DFT results

DFT-HSE06 predicts that LiCa₃ErO₅ (P2₁) (remark: 4f levels left out) has a theoretical direct band gap of 5.71 eV.
DFT-r2SCAN gives Sr₃Be₂ZnSi₃(312) surface (Cmcm) a work function Φ of 3.28 eV.
DFT-r2SCAN predicts that Pb₄BiMg₂Nb₃O₂₀ (Cm) has a net spin moment of 0.00 Bohr magnetons per atom.
r²SCAN+U predicts that Ca2VWO6 (P21/c) has a net spin moment of 0.00 Bohr magnetons per atom.
DFT-r2SCAN gives VNiSi(210) surface (Pnma) a surface formation energy of 2.23 J/m2.
DFT-r2SCAN gives the (100) surface of ErOF (erbium oxyfluoride) (Pnma) a surface formation energy of 1.01 J/m2.
DFT-r2SCAN predicts that Li₄₇MoO₂₃N (Pm) has a largest atom-resolved magnetic moment of 2.02 μB, a J_s of 0.00 T and an energy of the lowest non-ferromagnetic order relative to the ferromagnetic state of -3 meV per magnetic atom.
DFT-r2SCAN gives RuZn₃H (Imma) an atomic volume of 11.4 Å^3/atom.
DFT-r2SCAN predicts that the (10-14) surface of TaNb4S4 (R3m) has a surface formation energy of 1.31 J/m2.
r²SCAN+U+rVV10 predicts that Co₄(HPO₂Cl)(H₂PO₂)₃Cl₄·4H₂O (P1) has an E_form of -1.18 eV atom⁻¹.
DFT-r2SCAN predicts that a dilute O solute in ScHf₃C₄ (R3̄m) has a ΔH_sol(O on C site) of -6.76 eV, an enthalpy of solution of O substituting for C at the solubility limit of -0.27 eV and a volume change per O atom substituting for C of -2.5 Å^3.
the study of a defect in HSE06 (with r²SCAN's lattice and size correction) gives interstitial H in Mg3Ti2O7 (P-1) a HSE06 donor level of H_i below the conduction band minimum of 0.85 eV, an E_A − E_VBM of the defect (HSE06) of 4.79 eV, a depth of the deepest CTL from the closest band edge (HSE06 hybrid functional) of 0.85 eV and a HSE06 defect formation energy of interstitial hydrogen in the +1 charge state (Fermi level at the VBM, H₂ gas reservoir) of -2.44 eV.